Formula, Space group, Method, Magnetic moment per atom [μB/atom]
GaVO3, "R-3, #148", r2SCAN+U, 0.00